## MoO3/Mo(110)
detailed balance with unit sticking on RPBE//rev-vdW-DF2 results
remark: the same calculation in rev-vdW-DF2 missed its lab check on binding energies; some starts fell apart, so it may be short-lived
lg(k_des/s⁻¹) at T = 200 °C: -29.3
lg(k_des/s⁻¹) at T = 300 °C: -21.1
lg(k_des/s⁻¹) at T = 400 °C: -15.4